- HfZrS4, sheet: DFT-PBE E<sub>vac</sub> − E<sub>CBM</sub> 5.4 eV
- Ge<sub>2</sub>Bi<sub>3</sub>SbTe<sub>8</sub>, 2D form, under an in-plane biaxial strain of -1.5%: DFT-PBE E<sub>vac</sub> − E<sub>CBM</sub> 3.9 eV
- Ga<sub>4</sub>SeS<sub>3</sub>, 2D form, uniaxial ΔL/L<sub>0</sub> = -1.6% along the in-plane direction orthogonal to a shortest lattice vector: r2SCAN+D3(BJ) (remark: doubtful) E<sub>vac</sub> − E<sub>CBM</sub> 3.6 eV
- MoTe<sub>2</sub>, 2D form: DFT (LDA) E<sub>vac</sub> − E<sub>CBM</sub> 3.9 eV
- Sb<sub>2</sub>S<sub>3</sub>, 2D form, under an in-plane biaxial strain of -0.5%: PBEsol+D3 E<sub>vac</sub> − E<sub>CBM</sub> 5.1 eV
- WTeSe, 2D form: DFT-PBE E<sub>vac</sub> − E<sub>CBM</sub> 3.5 eV
- GeSb<sub>2</sub>Te<sub>4</sub>, 2D form, under an in-plane biaxial strain of +1.5%: DFT-PBE (remark: doubtful) E<sub>vac</sub> − E<sub>CBM</sub> 4.5 eV
- NbWReS<sub>6</sub>, 2D form, under an in-plane biaxial strain of +1.2%: DFT-r2SCAN E<sub>vac</sub> − E<sub>CBM</sub> 4.7 eV
- ZnSnS<sub>2</sub>, 2D form: DFT (LDA) (remark: doubtful) E<sub>vac</sub> − E<sub>CBM</sub> 4.5 eV
- WMoS<sub>4</sub>, 2D form, uniaxial ΔL/L<sub>0</sub> = +1% along the in-plane direction orthogonal to a shortest lattice vector: DFT-PBEsol E<sub>vac</sub> − E<sub>CBM</sub> 4.1 eV
- ZnO, 2D form: DFT-PBE E<sub>vac</sub> − E<sub>CBM</sub> 3.6 eV
- Ga<sub>6</sub>TeSe<sub>3</sub>S<sub>2</sub>, 2D form: DFT-PBE (remark: doubtful) E<sub>vac</sub> − E<sub>CBM</sub> 4.2 eV
- GaSe, 2D form, under an in-plane biaxial strain of -2%: DFT-r2SCAN E<sub>vac</sub> − E<sub>CBM</sub> 3.3 eV
- Ga<sub>2</sub>TeSe, 2D form, uniaxial strain of +2% parallel to the shortest primitive vector: DFT-PBE (remark: doubtful) E<sub>vac</sub> − E<sub>CBM</sub> 4.5 eV
- ZrPtSe2Te2, sheet: DFT-r2SCAN (remark: doubtful) E<sub>vac</sub> − E<sub>CBM</sub> 4.5 eV
- PbAsSe, 2D form: HSE06@PBE E<sub>vac</sub> − E<sub>CBM</sub> 4.8 eV
- Sn<sub>3</sub>MgO<sub>4</sub>, 2D form, under an in-plane biaxial strain of -0.75%: TPSS (remark: doubtful) E<sub>vac</sub> − E<sub>CBM</sub> 1.9 eV
- MnP<sub>2</sub>GeS<sub>6</sub>, 2D form: DFT-PBE E<sub>vac</sub> − E<sub>CBM</sub> 4.5 eV
- Bi<sub>2</sub>STe<sub>2</sub>, 2D form: HSE03 (remark: doubtful) E<sub>vac</sub> − E<sub>CBM</sub> 5.0 eV
- Pt<sub>3</sub>TeS<sub>2</sub>Se<sub>3</sub>, 2D form, under an in-plane biaxial strain of +2%: rSCAN E<sub>vac</sub> − E<sub>CBM</sub> 4.5 eV
- W<sub>2</sub>S<sub>3</sub>Se, 2D form, uniaxial strain of +1.5% parallel to the shortest primitive vector: DFT (LDA) (remark: doubtful) E<sub>vac</sub> − E<sub>CBM</sub> 3.8 eV
- YTeI, 2D form, using the BiTeI cell parameters: DFT-PBEsol (remark: doubtful) E<sub>vac</sub> − E<sub>CBM</sub> 4.3 eV
- MoS<sub>2</sub>, 2D form, uniaxial ΔL/L<sub>0</sub> = +1.6% along the in-plane direction orthogonal to a shortest lattice vector: DFT (LDA) E<sub>vac</sub> − E<sub>CBM</sub> 4.3 eV
- VReS4, two-dimensional crystal, -1% biaxial strain in its plane: AM05 E<sub>vac</sub> − E<sub>CBM</sub> 4.3 eV